First-principles data

Crystal	Case	Method	Remark	Result
bare Ge(100) in the p(2×2) buckled-dimer reconstruction	surface Ge atom (bonded to 3 Ge, and to C of the adsorbate; 0.5 Å below the adsorbate-free surface's top heavy atom) beside intact adsorbed hexafluoroacetylacetone (enol), 0.78 nm⁻² coverage	PBEsol ΔSCF on r2SCAN+rVV10 geometries	its lab check passed, but had no case like this; a 3p hole stands in for the 3d one	Ge 3d5/2 BE (vs. E_vac of the adsorbate-free surface, one-point calibration to experiment) 33.81 eV; ΔE_B(Ge 3d5/2) relative to the substrate line -0.01 eV
pristine amorphous Al2O3 surface	one impact of a neutral 25 eV Ar atom, impinging along the normal, 0.1 Å from the highest Al atom, its line 0.10 Å from an Al 0.5 Å down from the top and 1.69 Å from an O at the top, 0 K slab, depth counted downward from the host's highest atom, negative above it	r2SCAN molecular dynamics	one trajectory, not a mean; a learned potential made the glass	projectile kinetic energy E_k at time 1.2 fs 25.03 eV; projectile kinetic energy E_k at time 7.1 fs 25.03 eV; projectile kinetic energy E_k at time 13 fs 24.78 eV; projectile kinetic energy E_k at time 19 fs 22.44 eV; projectile kinetic energy E_k at time 25.9 fs 6.23 eV; projectile kinetic energy E_k at time 27.4 fs 3.30 eV
amorphous In-Ga-Zn oxide (In:Ga:Zn = 3:2:1)	O atom (neighbours In at 2.06 Å (which has 5 O), In at 2.07 Å (5 O), In at 2.15 Å (6 O)), defect-free, quenched sample 8, 1 eV broadening, energy scale calibrated to ZnO's measured peak	r2SCAN with a full core hole	not checked against measurements; a learned potential made the glass	σ_peak (O K-edge absorption, 1st of 4 peaks) 0.84 Mb; O K-edge XAS peak cross-section (peak 2 of 4) 0.79 Mb; photoabsorption cross-section σ at the 3rd of 4 O K-edge peaks 0.64 Mb; O K-edge NEXAFS peak height (absolute cross section, 4th of 4 peaks) 0.36 Mb
baddeleyite-type HfO2	defect pair of titanium on the hafnium site and tin on the hafnium site, charge -1, spin 1/2, about C1 symmetry, nucleus: O with 1 Hf at 2.01 Å, 1 Sn at 2.02 Å and 1 Ti at 2.06 Å, 2.06 Å from the atom with the most spin	PBEsol on HSE06 geometries	-	Fermi contact hyperfine coupling a_iso of ¹⁷O -3.84 MHz; ¹⁷O anisotropic hfi parameter (A∥ − a)/2 -0.25 MHz; C_Q(¹⁷O) -2.70 MHz; N↑ − N↓ in the atom's Voronoi cell 0.003 electrons
bare Si(100) in the p(2×2) buckled-dimer reconstruction	C atom (bonded to 3 H and Pt; C-Pt 2.12 Å; one of 2 alike) of intact adsorbed Pt(MeCp)Me3, 0.85 nm⁻² coverage	r2SCAN ΔSCF on r2SCAN+rVV10 geometries	not checked against measurements; partly dissociated, with a bond stretched by over 18%; at best metastable, as a reacted form is lower	core-level C 1s binding-energy shift (relative to C bonded to 3 H and Pt in gaseous Pt(MeCp)Me3) -1.20 eV; initial-state part of the C 1s shift (relative to C bonded to 3 H and Pt in gaseous Pt(MeCp)Me3) 0.35 eV; final-state (screening) part of the C 1s shift (relative to C bonded to 3 H and Pt in gaseous Pt(MeCp)Me3) -1.55 eV
amorphous In-Zn-O with In:Zn = 1:2	In atom (bonded to 6 O at 2.12 to 2.33 Å), sample 7, generated by quenching, no defect introduced	r2SCAN with semicore states	such values missed their lab check, which had only other elements; a learned potential made the glass	¹¹⁵In quadrupole coupling C_Q (eQV_zz/h) -157 MHz
4H-SiC	defect pair of a missing carbon atom and phosphorus on the carbon site, on a hexagonal C lattice site and a quasi-cubic C lattice site, respectively, total spin moment 0 μB in the +1 charge state and 1 μB in the 0 charge state	HSE	one charge is never the lowest (negative U); such values missed their lab check	lattice relaxation energy in charge state +1, starting from the relaxed structure of charge state 0 0.65 eV; Huang–Rhys S of the final charge state +1 after a vertical transition at the geometry of charge state 0 16; effective harmonic phonon energy of the q = +1 potential energy curve in the +1/0 configuration coordinate diagram 36 meV; lattice relaxation energy in charge state 0, starting from the relaxed structure of charge state +1 0.52 eV; Huang–Rhys S of the final charge state 0 after a vertical transition at the geometry of charge state +1 15; effective harmonic phonon energy of the q = 0 potential energy curve in the +1/0 configuration coordinate diagram 30 meV
bare monoclinic ZrO2(001) slab	etch step CF4(g) → CF3 (on 1 O and 1 Zr) + F (on 2 Zr) (CF4 breaking its C-F bond), 1.07 nm² surface cell	rev-vdW-DF2//r2SCAN+rVV10	not checked against measurements; the surface is metastable, as it has a lower form	forward barrier from the adsorbed state 1.42 eV; relative TS energy (separated reactants = 0) 1.20 eV; reverse barrier height 4.03 eV; overall barrier height (largest energy of any state relative to any preceding state) 1.42 eV
wurtzite GaN	mercury on the gallium site, q = -1	r2SCAN + T-matrix	not checked against measurements; the defect's scattering is probably a little low; a charged defect's resonance can depend on the cell's size	lowest resonance frequency in phonon scattering from the phase shifts, including broad resonances 2.0 THz
SiH3Cl* → SiH3* + Cl* on Si-terminated TaSi2(10-12) with 9.2 Cl nm⁻² preadsorbed	surface cell area 1.53 nm²	rev-vdW-DF2	this method missed its lab check on clean surfaces' barriers; the layer has a lower arrangement that the search missed; the barrier may be too high, as the path starts above the reactants' lowest state; the surface itself rearranges; counts from the reactant's rearranged layer; the top may be too high, as its layer is in a higher form than the reactant's; may include a further rebuilding of the surface; the layer is metastable; it binds differently on the clean surface	change in apparent activation energy relative to the clean surface, both measured from the gas phase 3.30 eV
glassy GeSe2	reaction Ge-Se + H2O → Ge-OH + H-Se of one molecule with one Ge-Se bond, one site chosen for a low-lying TS, d(Ge–Se) = 2.34 Å, ∠Ge–Se–Ge = 103°, 4 Se on the attacked Ge, 2 Ge on the leaving Se	r2SCAN on r2SCAN+rVV10 geometries	the same calculation in r2SCAN+rVV10 missed its lab check on reaction energies; a learned potential made the glass	net reaction energy E_rxn (reference: molecule in vacuum and empty glass matrix, negative values favorable) 0.35 eV
amorphous HfO2 on amorphous InGaZn4O7	In atom (bonded to 5 O at 2.11 to 2.20 Å; 5.0 Å from the defect's centre; 2.9 Å into the amorphous InGaZn4O7 from the interface) at an O vacancy with added 2 H (charge +4; 2.0 Å into the amorphous InGaZn4O7 from the interface) in a stack	HSE06 ΔSCF	atoms' shifts narrowly missed their lab check; one small model of the interface; includes a wider rearrangement of the stack; the passivant doesn't stay bonded at the defect	In 3d binding energy shift with respect to the same atom without the defect 0.91 eV